Within LAK, YLuO3 (P3m1) ((0001) plane strained biaxially by -3%) is found to have an average electron effective mass of 0.60 m_e. Within WC, HgZn3S3Se (P3m1) is found to have an average electron effective mass of 0.11 m_e. Sn2HfGeN4 (Cm) (+2.25% uniaxial strain parallel to [100]) was studied in LAK, where its average electron effective mass equals 0.51 m_e. Within LDA, tetragonal BiOBr (P4/nmm) is found to have an average electron effective mass of 0.40 m_e.